Calculated properties

| Formula | Space group | Theory | Result |
|---|---|---|---|
| Ce3TiSb5 | P63/mcm | r²SCAN+rVV10 | ε″ (interband, 0.5 eV) 36; ε″ (interband, 0.75 eV) 30; ε″ (interband, 1 eV) 20; ε″ (interband, 1.25 eV) 20; ε″ (interband, 1.5 eV) 22; ε″ (interband, 2 eV) 21 |
| trigonal CsF6PdRb | P3m1 | DFT-HSE06 | calculated band gap 4.54 eV |
| Pd8Ge2S | C2/m | DFT-r2SCAN | occupation n_3p per S atom 4.4; EF-referenced center of mass of the occupied S 3p partial DOS -5.84 eV |
| monoclinic C5Ca4Ni2Ru | C2/m | DFT-r2SCAN | principal EFG component Vzz at the Ni site 7.24 ×10²¹ V/m²; Ni quadrupolar asymmetry parameter ηQ 0.31; magnitude of the Ni quadrupole coupling constant 28.4 MHz; highest zero-field quadrupole resonance frequency of the Ni nuclei 14.4 MHz; principal EFG component Vzz at the Ru site -19.8 ×10²¹ V/m²; Ru quadrupolar asymmetry parameter ηQ 0.92 |
| tetragonal Ag4GaMg5 | P4/mmm | DFT-r2SCAN | ħω_p 7.46 eV; √⟨v_F²⟩ 11.9 ×10⁵ m/s; ρ0λ product 11.1 ×10⁻¹⁶ Ω m²; smallest principal plasma frequency 7.09 eV; maximum plasma energy ħω_p 7.63 eV; ρλ along the most favorable axis 10.5 ×10⁻¹⁶ Ω m² |
| monoclinic Ba2GaZn4 | P21/m | DFT-r2SCAN | resistivity × MFP, worst axis 37.2 ×10⁻¹⁶ Ω m² |
| monoclinic F2H4N2Sn | C2/m | r²SCAN+rVV10 | occupation n_1s per H atom 0.4; centre of gravity of the occupied H 1s states with respect to the top of the valence band -6.02 eV; occupation n_2p per F atom 5.7; centre of gravity of the occupied F 2p states with respect to the top of the valence band -3.07 eV |
| tetragonal CeCrO6Ti | P42nm | r²SCAN+U | valence-band hole effective mass within the ab plane 4.3 m0; hole effective mass along the c axis 2.9 m0 |